Computed values

HSE03 gives As substituting for S (site 3 of 7) in TaW3S7Te [P3m1] (1 in 28) an electronic density of states near the Fermi level (within about 0.4 eV) of 0.251 states/eV per atom.

HSEsol predicts that a neutral Ba vacancy in BaCu2Al3 [Cmcm] (24-atom cell) has an electronic density of states near the Fermi level (within about 0.4 eV) of 0.278 states/eV per atom.

r²SCAN+D3(BJ) predicts that Ca6S2OCl6 [P-31m, no. 162] has a directionally averaged hole effective mass (harmonic mean) of 1.253 m₀ and a formation energy referenced to the P-3m1 phases of Ca2SCl2 and Ca2OCl2 of 34.80 meV/atom.

r²SCAN+SOC gives YLaBC2 [I4mm, no. 107] an E_f of -0.52 eV atom⁻¹.

HISS gives the (10-10) surface plane of GaPd2RhSc4 [R-3m, no. 166] (4.0 Å film) (remark: doubtful: it includes the strain energy of another functional's geometry) a specific surface energy of 1.53 J/m2.

r²SCAN predicts that a neutral As-on-Al antisite (site 2 of 2) in Ga6Al2P3As5 [Pm] (32-atom cell, from the pure elements) has an E_f of 2.86 eV.

HSE predicts that TiTa2Mo6 [P-31m] has an electronic density of states near the Fermi level (within about 0.2 eV) of 0.539 states/eV per atom.

r²SCAN predicts that substitutional Ge on the Al site (site 4 of 7) in Al7AgPt5Ru2 [Cm, no. 8] (1 in 21) has a substitutional energy of 0.67 eV.

PET-MAD-S 1.6 (machine-learned potential) predicts that Ta8BP3 [P422] has an E_f of -0.68 eV atom⁻¹.

HSE gives the (001) surface plane of BaAsF [Cmcm, no. 63] (10.7 Å film) (remark: doubtful) a WF of 2.84 eV.

TASK predicts that a neutral H vacancy in gamma-VH2 [Fm-3m] (24-atom cell) has an electronic density of states near the Fermi level (within about 0.4 eV) of 0.461 states/eV per atom.

HSE predicts that B2 AlIr has an electronic density of states near the Fermi level (within about 0.4 eV) of 0.188 states/eV per atom.

HSE gives the (101) surface plane of MnHf2B2 [P4/mbm, no. 127] (7.3 Å film) (remark: doubtful: it includes the strain energy of another functional's geometry) a specific surface energy of 2.72 J/m2.

In experiments on Fe (α, Im-3m), the work function is 4.48 eV (Richardson work function, not temperature-corrected, thermionic emission). HSE gives the (0001) surface plane of Fe [R-3m, no. 166] (13.5 Å film) a WF of 4.63 eV.

rVV10 gives HfTe5 [Cm, no. 8] a softest optical mode frequency at q = 0 (negative if unstable) of 28.36 cm⁻¹.

HSE06@PBE predicts that substitutional Ge on the Si site (site 2 of 5) in SnSi5C6 [Cm, no. 8] (1 in 15) has a calculated widest band gap in the vicinity of the Fermi level of 2.904 eV and a calculated energy of the lowest unoccupied state relative to the highest occupied state of 2.904 eV.

GGA-PBEsol gives the (110) surface plane of HgIn6Te4 [P-1, no. 2] (8.1 Å film) a calculated direct band gap of 0.596 eV.

MACE-MPA-0 (machine-learned potential) gives ScSmGe [I4/mmm, no. 139] an E_f of -0.73 eV atom⁻¹.

r²SCAN predicts that substitutional Au on the Hg site in Hg3Y [P63/mmc, no. 194] (1 in 18) has an a-axis lattice constant of 6.594 Å, a c-axis lattice parameter of 4.894 Å, a ⟨dNN⟩ (dopant site, 12-fold coordination) of 3.179 Å and a relative variation of the volume per atom of -0.670 %.

GGA-PBEsol predicts that Bi substituting for Sn in Zr2Sn [P4/nmm] (1 in 8) has an electronic density of states near the Fermi level (within about 0.4 eV) of 0.768 states/eV per atom.

r²SCAN predicts that the (001) surface of CrAu8Ag2 [P-1] (22.7 Å film) (remark: not the ground state) has a WF of 4.83 eV.

DFT-LDA predicts that the (110) surface plane of AlIrZrMg [F-43m, no. 216] (6.8 Å film) has a WF of 3.93 eV.

r²SCAN+SOC gives substitutional Ti on the Zr site in AuZr2Ge2 [P4/mbm, no. 127] (1 in 12) an electronic density of states near the Fermi level (within about 0.4 eV) of 0.415 states/eV per atom.

MS-PBEl gives MgCaSb [I4/mmm, no. 139] a calculated band-gap energy of 0.00 eV.

r²SCAN+SOC predicts that the (100) surface of Mg2Rh2Si [P4/mbm] (12.1 Å film) has a WF of 3.72 eV.

r²SCAN gives HfSrB2C2 [P-3m1, no. 164] an electronic density of states near the Fermi level (within about 0.2 eV) of 0.162 states/eV per atom.

RS-DDH predicts that substitutional Mo on the Ta site in TaY3O7 [Cmcm, no. 63] (1 in 4) (remark: doubtful) has a calculated widest band gap in the vicinity of the Fermi level of 2.742 eV.

PET-OMat-S (machine-learned potential) predicts that Ta3Li3O8N [P1, no. 1] (middle pair) has an energy of the pair relative to the two isolated defects of -0.419 eV.

HSE gives Cl substituting for Br in NaO2Br [P21/c] (12.5% Cl) an a-axis lattice constant of 4.419 Å, a b lattice parameter of 11.27 Å, a c-axis lattice parameter of 6.531 Å, a ⟨dNN⟩ (dopant site, 2-fold coordination) of 1.561 Å and a relative variation of the volume per atom of 0.362 %.

DFT-LDA predicts that the (110) surface plane of Sc3BC3 [P4/mmm, no. 123] (11.7 Å film) has an electronic density of states near the Fermi level (within about 0.2 eV) of 0.278 states/eV per atom.

GGA-PBEsol gives substitutional Ru on the Fe site in AuPd2Fe [P4/mmm, no. 123] (1 in 8) an electronic density of states near the Fermi level (within about 0.4 eV) of 0.755 states/eV per atom, a spin polarisation near the Fermi level of -34.24 %, a cell spin magnetic moment of 26.08 μ_B and a maximum spin magnetic moment on a single atom of 3.191 μ_B.

rev-vdW-DF2 predicts that the (010) surface plane of In2Ca2SrGe [Cmcm, no. 63] (11.7 Å film) has a calculated band-gap energy of 0.00 eV.